Simulation summary

Within RPBE, InAl3O6 in R3 (remark: doubtful: it includes the strain energy of another functional's geometry) is found to have a formation energy of -2.4 eV per atom.

HfZrO4 in Pban was studied in PET-OMAD-S (machine-learned potential), where its volume equals 11 Å³ per atom.

Within rev-vdW-DF2, Cl replacing Te in Cd4Se3Te in P4/mmm (substitution level 1/4) (remark: doubtful: the average over energy may be far from the value at the Fermi level itself, and can even change the other way) is found to have a density of states within about 0.4 eV of the Fermi level of 0.149 states/eV per atom.

Within GGA-PBE, the (010) surface plane of scotlandite (PbSO3) (10.6-Å-thick slab) is found to have a computed smallest direct gap of 3.151 eV.

Within PW91, the (110) surface of Ba2CaMoO6 in Fm-3m (11.8 Å film) is found to have an ionization energy of 4.7 eV.

rock-salt TiC was studied in GGA-PBEsol, where its lattice constant a equals 4.294 Å. In experiments on it, a = 4.315 Å (NaCl type (B1)).

A two-dimensional (2D) nanosheet of HfZrN2Cl2 in C2/m (1L) was studied in rev-vdW-DF2 (remark: doubtful: it includes the strain energy of another functional's geometry), where its formation energy equals -2.1 eV per atom.

The (11-20) surface plane of anti-NiAs-type NbN (5.9-Å-thick slab) was studied in GGA-PBEsol, where its work function equals 3.9 eV. In experiments on NbN (phase not stated), the work function is 3.92 eV.

Within GGA-PBEsol, Sb replacing S in rock-salt CdS (substitution level 1/16) is found to have a lattice constant a of 5.431 Å, a mean distance from the doped site to its 6 nearest neighbours of 2.830 Å and a change in volume per atom of 2.231 %.

Within LDA (VWN), Au substituting for Ni (next to 4 Fe, 6 Ni and 2 Pt) in Fe2Pt3Ni3 in P4mm (16.7% Au) is found to have a density of states within about 0.4 eV of the Fermi level of 1.049 states/eV per atom, a spin polarisation near the Fermi level of -48.23 %, a net spin moment of the cell of 17.41 μB and a largest spin moment on one atom of 2.978 μB.

Within GGA-PBE, Pb replacing Ru in Ru2Cl3Br3 in Amm2 (substitution level 1/8) (remark: doubtful) is found to have a density of states within about 0.4 eV of the Fermi level of 0.720 states/eV per atom.

Within PET-MAD-S 1.6 (machine-learned potential), neutral antisite Se on the W sublattice (site 1 of 2) in TaW2MoSe8 in Pmm2 (vs. pure elements, 24 atoms/cell) (remark: doubtful: it includes the strain energy of another functional's geometry) is found to have a formation energy of 4.3 eV.

Within PET-MAD-S 1.6 (machine-learned potential), neutral antisite Ta on the Nb sublattice in Ta3NbC4 in P-6m2 (vs. pure elements, 32 atoms/cell) is found to have a formation energy of -0.1 eV.

A two-dimensional (2D) nanosheet of WMoSeTe3 in Pm (1L) was studied in rev-vdW-DF2 (remark: doubtful), where its electron affinity equals 4.1 eV.

The (100) surface plane of Mo2CoS4 in C2/m (11.3-Å-thick slab) was studied in GGA-PBEsol, where its density of states within about 0.2 eV of the Fermi level equals 0.608 states/eV per atom.

ZnCd3Se4 in P-43m was studied in r2SCAN+D3(BJ), where its formation energy equals -0.7 eV per atom.